## C8H6N4O2 (No. 14)
r2SCAN+rVV10 shifted to the HSE06 gap results
onset of direct absorption at 1 per μm: 4.41 eV
calculated onset above band gap: 0.26 eV
onset of direct absorption at 10 per μm: 4.43 eV
direct absorption at 589 nm: 0.00 per μm
efficiency of an ideal solar cell 0.5 μm thick by direct absorption: 0.0 %

## C3H8ClNO4 (P21/c)
r2SCAN+rVV10 results
formation energy: -0.21 eV per atom

## Ra2Ce2O5 (No. 55)
r2SCAN+U results
sizes of spin moments (with spin-orbit coupling, Ce): 0.78 μB

## UPt2Si2 (No. 12)
r²SCAN results
formation energy: -0.88 eV per atom

## LaCu2In2 (No. 12)
r²SCAN results
plasma frequency: 4.30 eV
rms Fermi velocity: 5.44 ×10⁵ m/s
resistivity times mean free path: 15.7 ×10⁻¹⁶ Ω m²
lowest plasma frequency: 3.93 eV
highest plasma frequency: 4.52 eV
resistivity times mean free path along best axis: 14.8 ×10⁻¹⁶ Ω m²

## NH4BC4N4 (No. 88)
HSE results
calculated least direct gap: 7.77 eV
calculated band gap with spin-orbit coupling: 7.74 eV

## C16H10F2O3 (No. 2)
r2SCAN+rVV10 results
mean Bader charge (C): 0.26 e
mean Bader charge (H): 0.08 e
mean Bader charge (O): -1.17 e
mean Bader charge (F): -0.69 e

## Ra2ScTaO6 (Fm-3m)
r²SCAN results
electron density of states mass: 3.3 m_e
effective density of conduction states at 300 K: 1.5e+20 per cm³
distance to the next conduction band: 0.00 eV
hole mass: 2.4 m_e
hole density of states mass: 11 m_e
effective density of valence states at 300 K: 8.8e+20 per cm³

## MnAlO4 (I41md)
r²SCAN results
Curie temperature: 348 K
mean field temperature: 430 K
Curie Weiss temperature: 430 K
magnon bandwidth: 164 meV

## hexagonal HfB2
r²SCAN results
absorption of a small sphere in water (400 to 700 nm): 13 μm²/μm³
absorption of a small sphere in water (700 to 1350 nm): 4.8 μm²/μm³

## Mg6InSn (P4/mmm)
r²SCAN results
states at the Fermi level per eV per atom of its element (In 5s): 0.054
states at the Fermi level per eV per atom of its element (In 5p): 0.72
states at the Fermi level per eV per atom of its element (Sn 5s): 0.041
states at the Fermi level per eV per atom of its element (Sn 5p): 0.44

## C15H8FNO2 (P-1)
r2SCAN+rVV10 results
electron density of states mass: 4.0 m_e
effective density of conduction states at 300 K: 2e+20 per cm³
distance to the next conduction band: 0.11 eV
hole mass: 5.6 m_e
hole density of states mass: 4.2 m_e
effective density of valence states at 300 K: 2.2e+20 per cm³

## Ni2MnTi3(PO4)6 (No. 146)
r2SCAN+U results
bulk modulus: 134 GPa

## CuGaI3Cl (P1)
r2SCAN+rVV10 results
electrons per atom (filled shells, Cu 3d): 9.8
band centre from the valence band top (filled shells, Cu 3d): -0.84 eV
electrons per atom (filled shells, Ga 4s): 1.1
band centre from the valence band top (filled shells, Ga 4s): -7.86 eV
electrons per atom (filled shells, Ga 4p): 1.7
electrons per atom (filled shells, I 5p): 5.2

## C8H4CaO4 (No. 14)
r2SCAN+rVV10 results
hole density of states mass: 12 m_e
effective density of valence states at 300 K: 1e+21 per cm³
distance to the next valence band: 0.00 eV

## Tl3Sc3US8 (No. 166)
r2SCAN+rVV10 shifted to the HSE06 gap results
refractive index at long wavelengths: 2.53
electronic permittivity: 6.40
refractive index at 589 nm: 2.84
birefringence at long wavelengths: 0.028
birefringence at 589 nm: 0.320
onset of direct absorption at 1 per μm: 2.11 eV